{"compound": "MnCo5Al6", "space_group": "Cmmm", "system": "(100) facet, MnCo5Al6-terminated, with MnCo5Al6 beneath", "method": "r2SCAN", "direction-averaged surface stress (tensile positive) [N/m]": 2.6}
{"compound": "Ti5C4N", "space_group": "Immm", "system": "(001) facet, terminated by half a layer of TiN, with TiC beneath", "method": "r2SCAN", "direction-averaged surface stress (tensile positive) [N/m]": 0.6}
{"compound": "LiYCu2P2", "space_group": "P-3m1", "system": "(0001) facet, terminated by half a layer of Li, with Cu beneath", "method": "r2SCAN", "direction-averaged surface stress (tensile positive) [N/m]": 0.6}
{"compound": "Lu3SnC", "space_group": "Pm-3m", "system": "(110) facet, terminated by half a layer of Lu, with LuSnC beneath", "method": "r2SCAN", "direction-averaged surface stress (tensile positive) [N/m]": 1.5}